compound; case; functional; remark; result
O vacancy near the interface of La-doped HfO2/SiO2 on Si(001); 0.3 Å into the amorphous SiO2 from interface 3, the second interface of SiO2 with HfO2, total charge +1, reaction: H in the O vacancy → the vacancy + H on a nearby anion; HISS; "one path at one site in one model; not checked against measurements"; "forward barrier 2.59 eV; reverse barrier 0.43 eV; reaction energy (final less initial state) 2.16 eV"
regular hafnium-oxygen bond near the interface of amorphous HfO2 on amorphous InGa3Zn2O8; 3.0 Å into the amorphous HfO2 from interface 1, total charge 0, reaction: Hf-O + H2 → Hf-H + H-O; RPBE; "one path at one site in one model; the reactants have a lower arrangement; not checked against measurements"; forward barrier 0.43 eV
missing O atom near the interface of amorphous Al2O3 with amorphous InGaZn4O7; 0.1 Å into the amorphous Al2O3 from interface 1, total charge +2, reaction: H in the O vacancy + H on a nearby anion → the vacancy + H2; HISS; "one path at one site in one model; an end point may not be fully relaxed; more than one step, with one saddle converged; the path dips below its start; not checked against measurements"; forward barrier 0.44 eV
O vacancy near the interface of nitrided SiO2 on Si(001); 1.1 Å into the Si from interface 1, total charge 0, reaction: Si-Si + H2 → Si-H + H-Si; hybrid DFT (HSE06); "one path at one site in one model; not checked against measurements"; "forward barrier 1.88 eV; reverse barrier 1.72 eV; reaction energy (final less initial state) 0.16 eV"
missing O atom near the interface of amorphous ZrO2 with amorphous Al2O3; 0.1 Å into the amorphous Al2O3 from interface 1, total charge +2, reaction: H in the O vacancy + H on a nearby anion → the vacancy + H2; HISS; "one path at one site in one model; not checked against measurements"; "forward barrier 1.35 eV; reverse barrier 0.44 eV; reaction energy (final less initial state) 0.90 eV"
an O vacancy near the interface of SiO2 on the polar faces of Al0.25Ga0.75N; 1.0 Å into the amorphous SiO2 from interface 1, the metal face, (0001), of Al0.25Ga0.75N against SiO2, total charge 0, reaction: the O vacancy + H2 → 2 H on its cations; RPBE; "one path at one site in one model; the reactants have a lower arrangement; not checked against measurements"; "forward barrier 0.42 eV; reaction energy (final less initial state) -0.82 eV"
an As dangling bond (backed by three Ga) near the interface of HfO2 on GaAs(110); 1.2 Å into the GaAs from interface 2, the lower (110) face of GaAs against HfO2, total charge 0, reaction: As• + H2 → As-H + H; DFT (r2SCAN); "one path at one site in one model; the released atom ends up bonded, not free; not checked against measurements"; "forward barrier 0.75 eV; reverse barrier 0.79 eV; reaction energy (final less initial state) -0.04 eV"
As dangling-bond defect (two Ga back bonds) in the near-interface region of the Al2O3/GaAs(001) stack with As-terminated GaAs; 0.7 Å into the GaAs from interface 1, the upper As-terminated (001) face of GaAs against Al2O3, total charge 0, reaction: among the atoms of As• + H2O, a step that breaks O-H and forms As-H and Al-O; RPBE; "one path at one site in one model; a more direct path may be much lower; the reactants have a lower arrangement; not checked against measurements"; forward barrier 0.38 eV